First-principles data

Within SevenNet-0+D3(BJ) (machine-learned potential), monoclinic BaS₃Si (space group C2/m) is found to have an incompressibility of 30 GPa.